Computed values

a regular Hf atom (as a self-trapping site) near the interface of HfO2/SiO2 on Si(001) (2.8 Å deep in a-HfO2, measured from interface 3, the 2nd SiO2/HfO2 interface, 5-fold O-coordinated site) was studied in TASK (remark: one site in one model; shallow levels aren't counted), where its equilibrium charge state for any Fermi level position in the Si gap equals 0.00 e.
Within TASK, interstitial O near the interface of Hf0.5Zr0.5O2/SiO2 on Si(001) (0.7 Å into the amorphous SiO2 from interface 2, the first interface of SiO2 with Hf0.5Zr0.5O2, bonded to 1 Hf + 2 Zr at charge 0, bonded to 1 Hf + 2 Si at charge -2) (remark: one site in one model; shallow levels aren't counted; its depth differs with its charge) is found to have an equilibrium charge state for any Fermi level position in the Si gap of -2 e.
interstitial O near the interface of ZrO2/SiO2 on Si(001) (2.4 Å into the amorphous SiO2 from interface 3, the second interface of SiO2 with ZrO2, bonded to 2 Si at charge 0, bonded to 2 Si at charge -2) was studied in DFT-HSE06 (remark: one site in one model; shallow levels aren't counted), where its equilibrium charge state for any Fermi level position in the Si gap equals -2 e.
Within DFT-r2SCAN, an O vacancy near the HfO2-on-Si(001) interface after F addition to the defect (6.5 Å deep in a-HfO2 from interface 1 (top (001) surface of Si)) (remark: one site in one model; shallow levels aren't counted) is found to have an equilibrium charge state for any Fermi level position in the Si gap of 1 e.